First-principles data

1. rhombohedral In4MnCaSe8 (R3m), Si_In (6-fold site), substitution level 1/8: rMS-RPBEl (remark: doubtful: it includes the strain energy of another functional's geometry) ΔE_sub 1.35 eV
2. monoclinic ordered Sc0.375Ga0.125Al0.5N (Cm), neutral V_N (site 2 of 8), relative to the pure elements, supercell of 32 atoms: PBEsol defect formation enthalpy ΔH_f 4.20 eV
3. monoclinic lanthanum niobate(010) surface (P2/c), 11.3 Å thick: r²SCAN ionization energy 7.01 eV
4. orthorhombic VTiNb2O8 (Imm2), N_O (site 1 of 4), substitution level 1/24: r2SCAN+rVV10 D(E) averaged from about 0.4 eV below to about 0.4 eV above E_F 0.303 states/eV per atom, spin polarization near the Fermi level 67.88 %, net magnetic moment of the simulation cell (spin only) 7.986 μ_B, largest atomic spin magnetic moment 1.835 μ_B
5. monoclinic Sn4TiSe10 (C2/m): rVV10 average volume per atom 26.2 Å3/atom
6. 2H-silicon carbide, Au_Si, 4.17% Au substitution: DD-PBE0 computed width of the largest electronic gap close to E_F 1.494 eV, computed E_gap (HOMO-LUMO) 1.175 eV, net magnetic moment of the simulation cell (spin only) 3 μ_B, largest atomic spin magnetic moment 0.594 μ_B [measured: undoped SiC (2H, P63mc): band gap 3.2 eV]
7. cubic BiZnCu(110) surface (F-43m), 8.7 Å thick: HISS (remark: doubtful) electron work function 3.90 eV
8. triclinic NbCaO4(110) surface (P-1), 11.2 Å thick: TASK CBM depth below vacuum 2.20 eV
9. monoclinic Al3Ga4P3Sb4 (Cm): PBEsol computed E_gap (HOMO-LUMO) 0.000 eV
10. monoclinic NbCl3Br (C2/m): HSE06+D3 lattice parameter a 12.41 Å, unit-cell parameter b 6.897 Å, c-axis length 8.305 Å, volumetric mass density 3.439 g/cm3, average nearest-neighbor distance 2.393 Å, interaxial angle β in the conventional cell 130.7 degrees
11. tetragonal CuPdBaSb2(100) surface (P4/nmm), 9.3 Å thick: r²SCAN electron work function 3.79 eV
12. trigonal AlW2NbN4 (P3m1): PBEsol E_f -0.62 eV/atom
13. rock-salt ScN (Fm-3m), Rh substituting for Sc, 1 in 27: r²SCAN ΔE_sub 4.89 eV
14. monoclinic CuGe2P3 (Cc): HSE06 computed width of the largest electronic gap close to E_F 0.636 eV, computed E_gap (HOMO-LUMO) 0.636 eV [measured: CuGe2P3 (phase not stated): band gap 0.9 eV (298 K)]
15. tetragonal Ag2CaGeSi (I4mm): HSE06 D(E) averaged from about 0.2 eV below to about 0.2 eV above E_F 0.237 states/eV per atom
16. LaRuGe3 (I4mm), As substituting for Ge (5-fold site), 1 in 15: HSE06 ΔE_sub -0.55 eV
17. orthorhombic Mn3P(001) surface (Cmcm), 5.2 Å thick: r²SCAN (remark: not the ground state) average nearest-neighbor distance 2.405 Å, film thickness (nucleus to nucleus) 3.863 Å, shortest interatomic contact 2.337 Å
18. tetragonal CuSr2Ge2O7 (P-421m): HSE06 largest atomic spin magnetic moment 0.787 μ_B
19. ZrSnS2Se2 (Pmn21), sheet, 3 layers: HISS computed energy band gap 0.80 eV
20. AlVO4 (P2/c), neutral O vacancy (next to 1 Al and 2 V), 24-atom cell, from the pure elements: HSE06 defect formation enthalpy ΔH_f 2.52 eV
21. ZnBeS2, (010)-oriented slab, thickness ≈ 12 Å, indexed as {10-10} in the underlying hexagonal cell, Te substituted for the outermost S: HSE06 computed lowest direct band-gap energy E_dir 2.203 eV
22. V4FeGe3 (I4/mcm), (101) surface, 8.5 Å film: BEEF-vdW electron work function 4.59 eV
23. monoclinic In2Sc3Se6 (C2/m): SevenNet-0 (machine-learned potential) Hill shear modulus 15.25 GPa, VRH-averaged elastic modulus E 39.01 GPa, ν (Hill average) 0.279, longitudinal sound speed in the polycrystalline material 3.254 km s⁻¹, polycrystalline transverse sound velocity 1.800 km s⁻¹, θ_D from elastic constants 199.3 K
24. cubic FeTa3 (Pm-3n): PBEsol computed energy band gap 0.00 eV